Simulation summary

Task: estimate the GGA-PBEsol result for SnBa2Se2S2 (P2_1/m).
Answer: E_f -1.40 eV per atom

Task: estimate the HSE03 result for InAl7N8 (P-3m1).
Answer: calculated band gap 4.93 eV

Task: estimate the r²SCAN result for Ir3Cr (Pm-3m) (uniaxial strain ε = +1.5% along [111]).
Answer: calculated band gap 0.00 eV

Task: estimate the rev-vdW-DF2 result for ZrGeO4 (P4/nbm) (biaxial ε∥ = +2%, (001) plane) (remark: doubtful).
Answer: reciprocal of the direction-averaged inverse hole effective mass 1.044 m_0

Task: estimate the GGA-PBEsol result for Zn4SSePo2 (I-42m) (uniaxially strained by +3% along [110], zero transverse strain).
Answer: strain energy per atom 5.759 meV atom⁻¹ and longitudinal stress in uniaxial tension (+) or compression (−) 2.558 GPa

Q: What does GGA-PBEsol give for NiPtCoSi3 (Pmm2)?
A: The E_f is -0.42 eV per atom.

Q: What does r²SCAN+D3(BJ) give for TaS2 (R-3m) (at 1.5 GPa)?
A: The relative volume variation is -3.125 %.

Task: estimate the r²SCANh result for HgCu2SiS2TeSe (P1) (biaxial ε∥ = -1.5%, (001) plane).
Answer: calculated lowest direct band-gap energy E_dir 1.190 eV

Q: What does rMS-RPBEl give for Rh2Pt3Cu2 (R3m)?
A: The N(E) within ~0.2 eV of EF is 1.226 states/eV per atom.

Q: What does DFT-LDA give for RhAuS2 (P2/c) (remark: doubtful: the gap is so narrow that the bands may be crossed or inverted)?
A: The calculated band gap is 0.04 eV.

Q: What does GGA-PBEsol give for W3Ta2C2N3 (Amm2) (-4.5% biaxial strain in (010), no Poisson relaxation)?
A: The N(E) within ~0.2 eV of EF is 0.169 states/eV per atom, the strain energy per atom is 149.3 meV atom⁻¹ and the mean in-plane normal stress in the tension-positive convention is -56.08 GPa.

Q: What does RPA@r²SCAN give for TaCu3 (Fm-3m)?
A: The E_f is 0.14 eV per atom.